When an In atom (bonded to 5 O; 3.19 Å from the defect) at interstitial H (charge -1; as H on metal; nearest metals In at 1.9 Å, In at 2.0 Å, In at 2.9 Å, In at 3.0 Å and In at 3.2 Å) in glassy In<sub>2</sub>O<sub>3</sub> is calculated with r2SCAN (remark: such values missed their lab check, which had only other elements; a learned potential made the glass; usually not the lowest form at this charge; the sign means little, as η is near 1), the ¹¹⁵In NQCC (C_Q) is 156 MHz and the asymmetry parameter of the nuclear quadrupole interaction is 0.99.

We ran HSE06 on r2SCAN geometries on an In atom (neighbours O at 2.00, 2.07, 2.09 and 2.16 Å; nearest metal Zn at 3.13 Å; 2.24 Å from the defect) at an O vacancy (charge +2; the missing O was bonded to 2 In and 1 Zn; nearest metals Zn at 2.1 Å, In at 2.2 Å, In at 2.4 Å, Ga at 3.1 Å and Ga at 3.4 Å) in glassy InGaZnO<sub>4</sub> (remark: such values missed their lab check, which had only other elements; a learned potential made the glass) and found that its ¹¹⁵In NQCC (C_Q) is -351 MHz and its asymmetry parameter of the nuclear quadrupole interaction is 0.44.

We ran HSE06 on r2SCAN geometries on an In atom (bonded to 6 O; 3.10 Å from the defect) at an O vacancy holding one H (charge +1; as H on metal; the missing O was bonded to 1 In and 2 Ga; nearest metals Ga at 1.8 Å, Ga at 2.2 Å, In at 2.3 Å, In at 3.2 Å and Ga at 3.2 Å) in amorphous InGaO_x (In/Ga = 3/1) (remark: such values missed their lab check, which had only other elements; a learned potential made the glass) and found that its ¹¹⁵In NQCC (C_Q) is -307 MHz.

When an In atom (bonded to 6 O; 3.54 Å from the defect) at an O vacancy holding one H (charge +1; as H on metal; the missing O was bonded to 2 In and 1 Ga; nearest metals In at 2.0 Å, In at 2.2 Å, Ga at 2.9 Å, In at 3.3 Å and In at 3.9 Å) in In-Ga-Zn oxide (amorphous, 4:1:1 metal atomic ratio) is calculated with r2SCAN (remark: such values missed their lab check, which had only other elements; a learned potential made the glass; includes a lasting rearrangement of the glass; the sign means little, as η is near 1), the ¹¹⁵In NQCC (C_Q) is 217 MHz and the asymmetry parameter of the nuclear quadrupole interaction is 0.92.

We ran LAK on r2SCAN geometries on an In atom (bonded to 6 O at 2.13 to 2.23 Å) in amorphous In-Ga-Zn oxide (In:Ga:Zn = 5:1:6) (defect-free, quenched sample 2) (remark: such values missed their lab check, which had only other elements; a learned potential made the glass) and found that its ¹¹⁵In NQCC (C_Q) is -99 MHz.

When an In atom (bonded to 5 O at 2.04 to 2.24 Å) (the lower in coupling of 2 such) in amorphous In-Zn oxide (In:Zn = 2:1) (defect-free, quenched sample 2) is calculated with LAK on r2SCAN geometries (remark: such values missed their lab check, which had only other elements; a learned potential made the glass), the ¹¹⁵In NQCC (C_Q) is 110 MHz.

When an In atom (bonded to 6 O; 2.73 Å from the defect) at interstitial H (charge -1; as a hydroxyl; nearest metals Zn at 2.3 Å, Zn at 2.5 Å, Zn at 2.7 Å, In at 2.7 Å and In at 2.8 Å) in In-Ga-Zn oxide (amorphous, 4:2:3 metal atomic ratio) is calculated with HSE06 on r2SCAN geometries (remark: such values missed their lab check, which had only other elements; a learned potential made the glass; it may ionize in a larger cell; metals trap two of the electrons, and in HSE06 such forms are almost never as stable as charge +1), the ¹¹⁵In NQCC (C_Q) is -173 MHz.

When an In atom (bonded to 6 O; 2.46 Å from the defect) at an O vacancy (charge 0; the missing O was bonded to 1 In and 2 Ga; nearest metals Ga at 1.7 Å, Ga at 1.7 Å, In at 2.5 Å, In at 2.9 Å and Ga at 3.2 Å) in amorphous InGaO_x (In/Ga = 1/1) is calculated with LAK on r2SCAN geometries (remark: such values missed their lab check, which had only other elements; a learned potential made the glass), the ¹¹⁵In NQCC (C_Q) is -306 MHz.

When an In atom (bonded to 5 O; 3.10 Å from the defect) at interstitial H (charge +1; as a hydroxyl; nearest metals Ga at 2.5 Å, In at 2.7 Å, Ga at 2.8 Å, In at 3.1 Å and Ga at 3.2 Å) in In-Ga-Zn oxide (amorphous, 1:4:1 metal atomic ratio) is calculated with HSE06 on r2SCAN geometries (remark: such values missed their lab check, which had only other elements; a learned potential made the glass), the ¹¹⁵In NQCC (C_Q) is -212 MHz.

We ran r2SCAN on an In atom (bonded to 6 O; 2.75 Å from the defect) at interstitial H (charge +1; as a hydroxyl; nearest metals Zn at 2.4 Å, In at 2.7 Å, In at 2.9 Å, In at 2.9 Å and In at 2.9 Å) in In-Ga-Zn oxide (amorphous, 5:1:3 metal atomic ratio) (remark: such values missed their lab check, which had only other elements; a learned potential made the glass; includes a lasting rearrangement of the glass) and found that its ¹¹⁵In NQCC (C_Q) is 247 MHz and its asymmetry parameter of the nuclear quadrupole interaction is 0.31.

When an In atom (bonded to 6 O; to 5 O without the defect; 2.37 Å from the defect) at interstitial H (charge -1; as a hydroxyl; nearest metals In at 2.4 Å, In at 2.5 Å, In at 2.6 Å, Ga at 2.8 Å and In at 3.1 Å) in amorphous In-Ga oxide (In:Ga = 2:1) is calculated with LAK on r2SCAN geometries (remark: such values missed their lab check, which had only other elements; a learned potential made the glass; the structure isn't a minimum in HSE06; it may ionize in a larger cell; metals trap two of the electrons, and in HSE06 such forms are almost never as stable as charge +1), the ¹¹⁵In NQCC (C_Q) is 182 MHz.

When an In atom (bonded to 7 O at 2.07 to 2.50 Å) in In-Ga-Zn oxide (amorphous, 10:1:1 metal atomic ratio) (quenched structure 3, no defects) is calculated with r2SCAN with semicore states (remark: such values missed their lab check, which had only other elements; a learned potential made the glass), the ¹¹⁵In NQCC (C_Q) is -243 MHz.

We ran LAK on r2SCAN geometries on an In atom (neighbours O at 2.03, 2.15, 2.23 and 2.23 Å; H at 1.79 Å; nearest metal Zn at 2.87 Å; 1.79 Å from the defect) at an O vacancy holding one H (charge -1; as H on metal; the missing O was bonded to 4 In; nearest metals In at 1.9 Å, In at 2.2 Å, In at 2.3 Å, In at 2.7 Å and Zn at 2.9 Å) in amorphous InZnO_x (In/Zn = 1/2) (remark: such values missed their lab check, which had only other elements; a learned potential made the glass; it may ionize in a larger cell; metals trap two of the electrons, and in HSE06 such forms are almost never as stable as charge +1) and found that its ¹¹⁵In NQCC (C_Q) is -320 MHz and its asymmetry parameter of the nuclear quadrupole interaction is 0.73.

When an In atom (bonded to 4 O at 2.00 to 2.11 Å) (the lower in coupling of 2 such) in In-Ga-Zn oxide (amorphous, 2:1:2 metal atomic ratio) (quenched structure 1, no defects) is calculated with LAK on r2SCAN geometries (remark: such values missed their lab check, which had only other elements; a learned potential made the glass), the ¹¹⁵In NQCC (C_Q) is -250 MHz.

When an In atom (bonded to 6 O; 3.66 Å from the defect) at interstitial H (charge +1; as a hydroxyl; nearest metals Zn at 2.4 Å, Ga at 2.5 Å, In at 2.7 Å, Zn at 2.8 Å and Ga at 3.1 Å) in In-Ga-Zn oxide (amorphous, 2:1:1 metal atomic ratio) is calculated with HSE06 on r2SCAN geometries (remark: such values missed their lab check, which had only other elements; a learned potential made the glass), the ¹¹⁵In NQCC (C_Q) is 215 MHz.

We ran LAK on r2SCAN geometries on an In atom (bonded to 4 O at 2.07 to 2.13 Å) in amorphous InZnO_x (In/Zn = 5/1) (quenched structure 2, no defects) (remark: such values missed their lab check, which had only other elements; a learned potential made the glass) and found that its ¹¹⁵In NQCC (C_Q) is 132 MHz.

When an In atom (bonded to 6 O; 2.82 Å from the defect) at interstitial H (charge -1; as a hydroxyl; nearest metals Ga at 2.3 Å, Zn at 2.4 Å, Zn at 2.5 Å, Ga at 2.6 Å and In at 2.8 Å) in amorphous In-Ga-Zn oxide (In:Ga:Zn = 1:1:2) is calculated with r2SCAN (remark: such values missed their lab check, which had only other elements; a learned potential made the glass; metals trap two of the electrons, and in HSE06 such forms are almost never as stable as charge +1; includes a lasting rearrangement of the glass; the sign means little, as η is near 1), the ¹¹⁵In NQCC (C_Q) is -179 MHz and the asymmetry parameter of the nuclear quadrupole interaction is 0.96.

We ran HSE06 on r2SCAN geometries on an In atom (bonded to 5 O at 2.10 to 2.19 Å) in In-Ga-Zn oxide (amorphous, 3:2:1 metal atomic ratio) (quenched structure 2, no defects) (remark: such values missed their lab check, which had only other elements; a learned potential made the glass) and found that its ¹¹⁵In NQCC (C_Q) is -190 MHz.

We ran LAK on r2SCAN geometries on an In atom (bonded to 5 O; 2.98 Å from the defect) at interstitial H (charge +1; as a hydroxyl; nearest metals Zn at 2.2 Å, Zn at 2.4 Å, Zn at 2.5 Å, In at 2.6 Å and In at 2.7 Å) in amorphous InZnO_x (In/Zn = 1/1) (remark: such values missed their lab check, which had only other elements; a learned potential made the glass; includes a lasting rearrangement of the glass) and found that its ¹¹⁵In NQCC (C_Q) is -353 MHz.

We ran r2SCAN on an In atom (bonded to 5 O at 2.05 to 2.35 Å) (the lower in coupling of 2 such) in In-Ga-Zn oxide (amorphous, 2:1:3 metal atomic ratio) (quenched structure 2, no defects) (remark: such values missed their lab check, which had only other elements; a learned potential made the glass; the sign means little, as η is near 1) and found that its ¹¹⁵In NQCC (C_Q) is -301 MHz and its asymmetry parameter of the nuclear quadrupole interaction is 0.91.